Computed values

According to DFT (r2SCAN), K2ScReO6 (R-3m) has a net magnetization of 0.0 μB per atom.
At the DFT (r2SCAN) level, KNa2Al3F12 (C2) shows a net magnetization of 0.0 μB per atom.